{"compound": "orthorhombic Na2Pd3O4", "space_group": "Immm", "system": "gallium incorporated on the palladium sublattice (Ga_Pd) (site 2 of 2), on 1 of 12 sublattice sites", "method": "DFT-r2SCAN", "substitution energy [eV]": -1.53}